Within DFT-PBEsol, ordered SrS₀.₅Se₀.₅ (P4/mmm, no. 123) (-2.25% biaxial strain in the (110) plane, other dimensions held) is found to have a ΔE vs. the undeformed cell of 12.93 meV per atom and a ⟨σ∥⟩ (tension positive) of -3.425 GPa.

Within DFT-PBEsol, ordered Ga₀.₅Al₀.₅N (R3m, no. 160) (-1% biaxial strain in the (0001) plane) is found to have a ΔE vs. the undeformed cell of 3.359 meV per atom and a ⟨σ∥⟩ (tension positive) of -4.851 GPa.

trigonal BaSi₂ (P3̄m1, no. 164) (+2.4% uniaxial strain along [0001], other dimensions held) was studied in OFR2 (remark: doubtful), where its ΔE vs. the undeformed cell equals 2.631 meV per atom.

hexagonal HfB₂ (+2% uniaxial strain along [1-100]) was studied in PET-OMAD-S (machine-learned potential), where its ΔE vs. the undeformed cell equals 5.805 meV per atom and its uniaxial stress (tension positive) equals 9.701 GPa.

Within DFT (r2SCAN), Zn₂HgSe₂Te (Cm, no. 8) (+2.25% shear strain between [100] and [010]) is found to have a ΔE vs. the undeformed cell of 0.844 meV per atom and a shear stress component of 0.480 GPa.

Within SevenNet-0 (machine-learned potential), BaBiO₂I (I4mm, no. 107) (+6.75% shear strain between [100] and [001]) is found to have a ΔE vs. the undeformed cell of 0.050 meV per atom and a shear stress component of 0.066 GPa.

Within CHGNet 0.3.0+D3(BJ) (machine-learned potential), MgLa₂TiO₆ (C2/m, no. 12) (+1.2% uniaxial strain along [001]) is found to have a ΔE vs. the undeformed cell of 1.029 meV per atom and a uniaxial stress (tension positive) of 2.309 GPa.

zinc-blende MgTe (+4.5% shear strain between [001] and [110]) was studied in PET-OMat-S (machine-learned potential), where its ΔE vs. the undeformed cell equals 3.199 meV per atom and its shear stress component equals 0.716 GPa.

LaTe₂ (C2/m, no. 12) (+1.5% uniaxial strain along [100], other dimensions held) was studied in MACE-MPA-0 (machine-learned potential), where its ΔE vs. the undeformed cell equals 1.347 meV per atom and its uniaxial stress (tension positive) equals 0.753 GPa.

Within WC, Rb₄I₃BrF₄ (Amm2, no. 38) (+1% uniaxial strain along [001]) is found to have a ΔE vs. the undeformed cell of 0.539 meV per atom and a uniaxial stress (tension positive) of 0.599 GPa.

Within DFT-PBEsol, wurtzite GaP (P6₃mc, no. 186) (-1.5% biaxial strain in the (10-10) plane) is found to have a ΔE vs. the undeformed cell of 5.379 meV per atom and a ⟨σ∥⟩ (tension positive) of -2.911 GPa.

In₂GaAsSb₂ (P3m1, no. 156) (+1.5% biaxial strain in the (0001) plane) was studied in SevenNet-0+D3(BJ) (machine-learned potential), where its ΔE vs. the undeformed cell equals 2.544 meV per atom and its ⟨σ∥⟩ (tension positive) equals 0.878 GPa.

Within PET-OMat-S (machine-learned potential), GaAlP2 (P-4m2) (-2.4% biaxial strain in the (110) plane, other dimensions held) is found to have a ΔE vs. the undeformed cell of 14.22 meV per atom and a ⟨σ∥⟩ (tension positive) of -4.774 GPa.

ZnAlBO₄ (I4̄, no. 82) (-0.8% biaxial strain in the (001) plane) was studied in DFT (LDA), where its ΔE vs. the undeformed cell equals 0.719 meV per atom and its ⟨σ∥⟩ (tension positive) equals -1.462 GPa.

Within PET-OMat-S (machine-learned potential), Co₂PtNi (I4/mmm, no. 139) (-2% biaxial strain in the (100) plane) is found to have a ΔE vs. the undeformed cell of 7.156 meV per atom and a ⟨σ∥⟩ (tension positive) of -4.803 GPa.

Within DFT (LDA), KAg3ZrSe4 (P-43m) (+1.6% uniaxial strain along [110]) is found to have a ΔE vs. the undeformed cell of -0.080 meV per atom and a uniaxial stress (tension positive) of -0.059 GPa.

Mg₂Cd₄S₃Se₃ (P3m1, no. 156) (+2% biaxial strain in the (0001) plane) was studied in DFT-PBEsol, where its ΔE vs. the undeformed cell equals 5.317 meV per atom and its ⟨σ∥⟩ (tension positive) equals 1.631 GPa.

wurtzite CdS (P6₃mc, no. 186) (+2% uniaxial strain along [0001], other dimensions held) was studied in Stillinger-Weber (force field), where its ΔE vs. the undeformed cell equals 3.731 meV per atom and its uniaxial stress (tension positive) equals 2.364 GPa.

Within DFT (LDA), ordered Ba₀.₅Sr₀.₅O₂ (Cmmm, no. 65) (-0.5% biaxial strain in the (100) plane) is found to have a ΔE vs. the undeformed cell of 0.462 meV per atom and a ⟨σ∥⟩ (tension positive) of -1.057 GPa.

Within HISS, Au3Cu (Pm-3m) (+2.4% shear strain between [110] and [001]) is found to have a ΔE vs. the undeformed cell of 0.786 meV per atom and a shear stress component of 0.862 GPa.

Within DFT (r2SCAN), Ba3SrO4 (Pm-3m) (+1.5% shear strain between [110] and [001]) is found to have a ΔE vs. the undeformed cell of 0.544 meV per atom and a shear stress component of 0.571 GPa.

In₇P₂As₃Sb₂ (R3m, no. 160) (-0.75% uniaxial strain along [1-100]) was studied in GFN1-xTB (tight binding), where its ΔE vs. the undeformed cell equals 0.175 meV per atom and its uniaxial stress (tension positive) equals -0.263 GPa.

Within DFT (r2SCAN), Ba2BiTaO6 (C2/m) (+2% uniaxial strain along [001], other dimensions held) is found to have a ΔE vs. the undeformed cell of 4.545 meV per atom and a uniaxial stress (tension positive) of 4.531 GPa.

Within r²SCAN+D3(BJ), HSbS₂ (C2/m, no. 12) (+0.8% biaxial strain in the (010) plane) is found to have a ΔE vs. the undeformed cell of 0.335 meV per atom and a ⟨σ∥⟩ (tension positive) of 0.317 GPa.